1. cubic In in Fm-3m, #225, (001)-oriented surface, 11.7 Å film: PET-MAD-S 1.6 (machine-learned potential) γ_surf 0.4 J/m^2; vs measured: In (I4/mmm): mean surface energy 0.63 J/m² (generally measured just below melting point)